Calculated properties

According to LDA, Zr2Si (space group P63/mmc) (remark: doubtful: it includes the strain energy of another functional's geometry) has a relative energy vs. the I4/mcm polymorph of 160.7 meV/atom.

At the r2SCAN level, In5GaAs2Sb4 (space group No. 8) shows a formation energy of -0.27 eV per atom.

At the MS1 level, Ta2Ir5Co (space group No. 38) shows a density of electronic states g(E) within roughly 0.2 eV on either side of the Fermi level of 0.414 states/eV per atom.

At the PET-OMAD-S (machine-learned potential) level, La2AgHg (space group No. 225) shows a bulk modulus B of 55 GPa.